HfSe3TeV (No. 8) | rVV10 | density of states within about 0.2 eV of the Fermi level 0.541 states/eV per atom | spin polarisation near the Fermi level 71.17 % | largest spin moment on one atom 1.379 μB
(100)-oriented Au2RhSc surface (No. 139), 5.8 Å thick layer | DFT (LDA) (remark: doubtful) | density of states within about 0.2 eV of the Fermi level 0.853 states/eV per atom
(010)-oriented Pd5Sn surface (No. 65), 11.4 Å thick layer | rev-vdW-DF2 | density of states within about 0.2 eV of the Fermi level 0.948 states/eV per atom
Ni2PdZn3, (110) thin film, ~8 Å thick | DFT-r2SCAN (remark: doubtful) | density of states within about 0.2 eV of the Fermi level 0.572 states/eV per atom
V5RhPt4 (P4/mmm), (101) surface, 10.6 Å film | AM05 | density of states within about 0.2 eV of the Fermi level 1.054 states/eV per atom
(10-10)-oriented SrZn2 surface (No. 194), 10.0 Å thick layer | SOGGA | density of states within about 0.2 eV of the Fermi level 0.648 states/eV per atom
(0001)-oriented CeHg3 surface (No. 194), 7.4 Å thick layer | DFT-PBEsol | density of states within about 0.2 eV of the Fermi level 2.840 states/eV per atom | spin polarisation near the Fermi level 70.10 % | largest spin moment on one atom 1.033 μB
(110)-oriented AgPt4 surface (No. 87), 13.3 Å thick layer | DFT-PBEsol | density of states within about 0.2 eV of the Fermi level 1.436 states/eV per atom
AgPdSn2, (11-20) thin film, around 10 angstroms thick, outermost tin swapped out for antimony | HSEsol | density of states within about 0.2 eV of the Fermi level 0.281 states/eV per atom
(10-11)-oriented CCr2Pd2 surface (No. 166), 7.2 Å thick layer | DFT-r2SCAN (remark: doubtful) | density of states within about 0.2 eV of the Fermi level 0.739 states/eV per atom | spin polarisation near the Fermi level 15.61 % | largest spin moment on one atom 2.565 μB
Ga5RhZr3 (No. 189) | DFT-r2SCAN | density of states within about 0.2 eV of the Fermi level 0.354 states/eV per atom
(110)-oriented PdRh8 surface (No. 139), 11.4 Å thick layer | r²SCAN+rVV10 | density of states within about 0.2 eV of the Fermi level 1.524 states/eV per atom
(001)-oriented Nb2TaW8 surface (No. 12), 13.7 Å thick layer | r²SCAN+rVV10 | density of states within about 0.2 eV of the Fermi level 0.662 states/eV per atom
(110)-oriented Al3CoCu2Hf2Zr surface (No. 38), 7.5 Å thick layer | DFT-HSE06 | density of states within about 0.2 eV of the Fermi level 0.567 states/eV per atom
(010)-oriented LaSb6Y5 surface (No. 12), 6.5 Å thick layer | DFT (LDA) | density of states within about 0.2 eV of the Fermi level 0.632 states/eV per atom
Hf4PdCu (P4/mmm) | r²SCAN+D3(BJ)-ATM | density of states within about 0.2 eV of the Fermi level 0.617 states/eV per atom
(11-20)-oriented C2InSZr4 surface (No. 187), 8.4 Å thick layer | WC | density of states within about 0.2 eV of the Fermi level 0.596 states/eV per atom
Ta2RuPt (I4/mmm), (100) surface, 6.1 Å film | r²SCAN+D3(BJ)-ATM+SOC | density of states within about 0.2 eV of the Fermi level 1.023 states/eV per atom
SrPdZnGa2 (I-4m2), (100) surface, 8.7 Å film | DFT-PBEsol (remark: doubtful) | density of states within about 0.2 eV of the Fermi level 0.560 states/eV per atom
(110)-oriented Co2SnZr2 surface (No. 65), 11.2 Å thick layer | DFT-r2SCAN | density of states within about 0.2 eV of the Fermi level 0.920 states/eV per atom
NiCu3Al (R3m), (11-20) surface, 6.5 Å film | DFT-PBEsol | density of states within about 0.2 eV of the Fermi level 0.579 states/eV per atom | spin polarisation near the Fermi level -16.32 % | largest spin moment on one atom 0.335 μB
(110)-oriented GaHf2Zn2 surface (No. 65), 12.0 Å thick layer | r²SCAN+SOC | density of states within about 0.2 eV of the Fermi level 0.756 states/eV per atom
Co3Fe2, (0001) thin film, ~8 Å slab cut parallel to {111} of the cubic parent structure, with Mn occupying the outermost Co sites | DFT-HSE06 (remark: doubtful: the cells may be in different spin or electronic states, so their differences needn't come from the stated change) | density of states within about 0.2 eV of the Fermi level 0.303 states/eV per atom | spin polarisation near the Fermi level -43.79 %
(11-20)-oriented Co3Zn surface (No. 187), 6.3 Å thick layer | DFT-PBEsol | density of states within about 0.2 eV of the Fermi level 0.947 states/eV per atom | spin polarisation near the Fermi level -64.05 % | largest spin moment on one atom 1.907 μB